First-principles data

Q: What does HSE give for a complex of Ge substituting for Si and H in an interstitial position in β-N4Si3 (charge 0, spin 1/2, about Cs symmetry, nucleus: Si with 4 N at 1.71 to 1.74 Å, 2.91 Å from the atom with the most spin, mean of 2 alike) (remark: this charge is never the stable one)?
A: The local spin population from Voronoi analysis is 0.001 electrons, the s-orbital spin population in the atom's PAW sphere is -0.001 electrons and the d-orbital spin population in the atom's PAW sphere is 0.001 electrons.

Task: estimate the PBEsol on HSE06 geometries result for substitutional vanadium in c-Si (charge -1, spin 1, about Td symmetry, nucleus: Si with 4 Si at 2.34 to 2.36 Å, 3.88 Å from the atom with the most spin, mean of 12 alike).
Answer: local spin population from Voronoi analysis 0.006 electrons

Q: What does HSE give for a gallium–nitrogen divacancy in wurtzite GaN (#186) (charge +2, spin 1, about Cs symmetry, nucleus: Ga with 4 N at 1.93 to 1.94 Å, 1.93 Å from the atom with the most spin, mean of 2 alike)?
A: The local spin population from Voronoi analysis is 0.000 electrons, the s-orbital spin population in the atom's PAW sphere is -0.005 electrons, the PAW-sphere p spin population of the atom is -0.008 electrons and the d-orbital spin population in the atom's PAW sphere is 0.010 electrons.

Task: estimate the r²SCAN on HSE06 geometries result for interstitial Ga in cubic GaP (charge 0, spin 1/2, about Cs symmetry, nucleus: Ga with 3 P at 2.38 to 2.62 Å and 4 Ga at 2.67 to 2.76 Å, part of the defect, 2.67 Å from the atom with the most spin) (remark: this charge is never the stable one; the state is in doubt).
Answer: local spin population from Voronoi analysis 0.050 electrons

Q: What does HSE give for a complex of Si substituting for Hf and an O-site vacancy in monoclinic HfO2 (charge -1, spin 1/2, on the O site with 3 Hf at a mean 2.08 Å, about C1 symmetry, nucleus: Hf with 7 O at 2.03 to 2.25 Å, 3.41 Å from the atom with the most spin)?
A: The local spin population from Voronoi analysis is 0.009 electrons, the s-orbital spin population in the atom's PAW sphere is 0.001 electrons and the d-orbital spin population in the atom's PAW sphere is 0.009 electrons.

Task: estimate the HSE result for Fe on Ti's site in rutile TiO2 (P42/mnm) (charge +1, spin 3/2, about C2v symmetry, nucleus: Fe with 6 O at 1.77 to 2.04 Å, part of the defect and with the most spin) (remark: this charge is never the stable one; the ground state is unsure).
Answer: local spin population from Voronoi analysis 2.840 electrons, s-orbital spin population in the atom's PAW sphere 0.015 electrons, PAW-sphere p spin population of the atom 0.023 electrons and d-orbital spin population in the atom's PAW sphere 2.781 electrons

Task: estimate the DD-PBE0 on HSE06 geometries result for a complex of Al substituting for Si and F substituting for O in α-quartz O2Si (#154) (charge +1, spin 1/2, about C1 symmetry, nucleus: Si with 4 O at 1.60 to 1.63 Å, 3.65 Å from the atom with the most spin) (remark: HSE06, which gave the structure, may spread the hole too far).
Answer: local spin population from Voronoi analysis -0.003 electrons

Task: estimate the HSE result for a complex of B substituting for C and B substituting for C in 4H-CSi (#186) (4H polytype, charge -1, spin 1/2, on the quasi-cubic site of C and the quasi-cubic site of C, about Cs symmetry, nucleus: Si with 4 C at 1.88 to 1.89 Å, 4.78 Å from the atom with the most spin, mean of 2 alike).
Answer: local spin population from Voronoi analysis 0.008 electrons, PAW-sphere p spin population of the atom 0.004 electrons and d-orbital spin population in the atom's PAW sphere 0.002 electrons